First-principles data

Task: estimate the Boltzmann equation in r2SCAN+rVV10 result for CuAlSnS$_{4}$ (Imma).
Answer: relative coherence contribution to the lattice thermal conductivity at 300 K (dispersion-corrected r2SCAN) 3.50 %, κ$_{L}$ anisotropy (max/min) at 300 K from the r²SCAN phonon BTE 1.12, 300 K lattice thermal conductivity (LTC) in the lowest-κ direction from r2SCAN Boltzmann transport calculations 6.75 W/m-K, r2SCAN+vdW average phonon linewidth-to-frequency ratio at 300 K 2.2 % and directionally averaged lattice thermal conductivity κ$_{L}$ at 300 K from the r2SCAN phonon BTE 7.18 W/m-K

Task: estimate the Boltzmann equation in r2SCAN+rVV10 result for AgAlTeS (Cc).
Answer: relative coherence contribution to the lattice thermal conductivity at 300 K (dispersion-corrected r2SCAN) 8.00 %, κ$_{L}$ anisotropy (max/min) at 300 K from the r²SCAN phonon BTE 1.48, 300 K lattice thermal conductivity (LTC) in the lowest-κ direction from r2SCAN Boltzmann transport calculations 0.88 W/m-K, r2SCAN+vdW average phonon linewidth-to-frequency ratio at 300 K 3.3 % and directionally averaged lattice thermal conductivity κ$_{L}$ at 300 K from the r2SCAN phonon BTE 1.07 W/m-K

Task: estimate the Boltzmann equation in r2SCAN+rVV10 result for HgCd2SeS2 (Cmc21).
Answer: relative coherence contribution to the lattice thermal conductivity at 300 K (dispersion-corrected r2SCAN) 10.74 %, κ$_{L}$ anisotropy (max/min) at 300 K from the r²SCAN phonon BTE 1.35, 300 K lattice thermal conductivity (LTC) in the lowest-κ direction from r2SCAN Boltzmann transport calculations 0.85 W/m-K, r2SCAN+vdW average phonon linewidth-to-frequency ratio at 300 K 3.6 % and directionally averaged lattice thermal conductivity κ$_{L}$ at 300 K from the r2SCAN phonon BTE 0.98 W/m-K

Task: estimate the Boltzmann equation in r2SCAN+rVV10 result for Ba$_{2}$TeBr$_{2}$ (P$\bar{3}$m1).
Answer: relative coherence contribution to the lattice thermal conductivity at 300 K (dispersion-corrected r2SCAN) 4.97 %, κ$_{L}$ anisotropy (max/min) at 300 K from the r²SCAN phonon BTE 1.15, 300 K lattice thermal conductivity (LTC) in the lowest-κ direction from r2SCAN Boltzmann transport calculations 1.62 W/m-K, r2SCAN+vdW average phonon linewidth-to-frequency ratio at 300 K 2.3 % and directionally averaged lattice thermal conductivity κ$_{L}$ at 300 K from the r2SCAN phonon BTE 1.70 W/m-K

Task: estimate the Boltzmann equation in r2SCAN+rVV10 result for Cs$_{2}$Mg$_{3}$Te$_{4}$ (Ibam).
Answer: relative coherence contribution to the lattice thermal conductivity at 300 K (dispersion-corrected r2SCAN) 13.11 %, κ$_{L}$ anisotropy (max/min) at 300 K from the r²SCAN phonon BTE 1.43, 300 K lattice thermal conductivity (LTC) in the lowest-κ direction from r2SCAN Boltzmann transport calculations 0.64 W/m-K, r2SCAN+vdW average phonon linewidth-to-frequency ratio at 300 K 2.1 % and directionally averaged lattice thermal conductivity κ$_{L}$ at 300 K from the r2SCAN phonon BTE 0.80 W/m-K

Task: estimate the Boltzmann equation in r2SCAN+rVV10 result for AgIn$_{2}$AsSe$_{2}$ (I$\bar{4}$m2).
Answer: relative coherence contribution to the lattice thermal conductivity at 300 K (dispersion-corrected r2SCAN) 7.30 % and r2SCAN+vdW average phonon linewidth-to-frequency ratio at 300 K 4.7 %

Task: estimate the Boltzmann equation in r2SCAN+rVV10 result for Cu$_{2}$CdSnTe$_{3}$Se (Cm).
Answer: relative coherence contribution to the lattice thermal conductivity at 300 K (dispersion-corrected r2SCAN) 2.12 %, κ$_{L}$ anisotropy (max/min) at 300 K from the r²SCAN phonon BTE 1.22, 300 K lattice thermal conductivity (LTC) in the lowest-κ direction from r2SCAN Boltzmann transport calculations 3.71 W/m-K, r2SCAN+vdW average phonon linewidth-to-frequency ratio at 300 K 2.3 % and directionally averaged lattice thermal conductivity κ$_{L}$ at 300 K from the r2SCAN phonon BTE 4.22 W/m-K

Task: estimate the Boltzmann equation in r2SCAN+rVV10 result for Rb2HgSnTe4 (I-42m).
Answer: relative coherence contribution to the lattice thermal conductivity at 300 K (dispersion-corrected r2SCAN) 11.09 %, κ$_{L}$ anisotropy (max/min) at 300 K from the r²SCAN phonon BTE 1.79, 300 K lattice thermal conductivity (LTC) in the lowest-κ direction from r2SCAN Boltzmann transport calculations 0.53 W/m-K, r2SCAN+vdW average phonon linewidth-to-frequency ratio at 300 K 3.8 % and directionally averaged lattice thermal conductivity κ$_{L}$ at 300 K from the r2SCAN phonon BTE 0.67 W/m-K

Task: estimate the Boltzmann equation in r2SCAN+rVV10 result for Ag2CdGeS4 (Pmn21).
Answer: relative coherence contribution to the lattice thermal conductivity at 300 K (dispersion-corrected r2SCAN) 23.42 %, κ$_{L}$ anisotropy (max/min) at 300 K from the r²SCAN phonon BTE 1.72, 300 K lattice thermal conductivity (LTC) in the lowest-κ direction from r2SCAN Boltzmann transport calculations 0.43 W/m-K, r2SCAN+vdW average phonon linewidth-to-frequency ratio at 300 K 4.7 % and directionally averaged lattice thermal conductivity κ$_{L}$ at 300 K from the r2SCAN phonon BTE 0.59 W/m-K

Q: What does Boltzmann equation in r2SCAN+rVV10 give for In$_{5}$SnSb$_{3}$Te (P1)?
A: The relative coherence contribution to the lattice thermal conductivity at 300 K (dispersion-corrected r2SCAN) is 1.87 % and the r2SCAN+vdW average phonon linewidth-to-frequency ratio at 300 K is 1.4 %.

Task: estimate the Boltzmann equation in r2SCAN+rVV10 result for HgZnSeS (R3m).
Answer: relative coherence contribution to the lattice thermal conductivity at 300 K (dispersion-corrected r2SCAN) 5.10 %, κ$_{L}$ anisotropy (max/min) at 300 K from the r²SCAN phonon BTE 2.33, 300 K lattice thermal conductivity (LTC) in the lowest-κ direction from r2SCAN Boltzmann transport calculations 0.87 W/m-K, r2SCAN+vdW average phonon linewidth-to-frequency ratio at 300 K 5.3 % and directionally averaged lattice thermal conductivity κ$_{L}$ at 300 K from the r2SCAN phonon BTE 1.63 W/m-K

Q: What does Boltzmann equation in r2SCAN+rVV10 give for AgIn2PS2 (I-4m2)?
A: The relative coherence contribution to the lattice thermal conductivity at 300 K (dispersion-corrected r2SCAN) is 5.87 %, the κ$_{L}$ anisotropy (max/min) at 300 K from the r²SCAN phonon BTE is 3.27, the 300 K lattice thermal conductivity (LTC) in the lowest-κ direction from r2SCAN Boltzmann transport calculations is 0.60 W/m-K, the r2SCAN+vdW average phonon linewidth-to-frequency ratio at 300 K is 3.0 % and the directionally averaged lattice thermal conductivity κ$_{L}$ at 300 K from the r2SCAN phonon BTE is 1.51 W/m-K.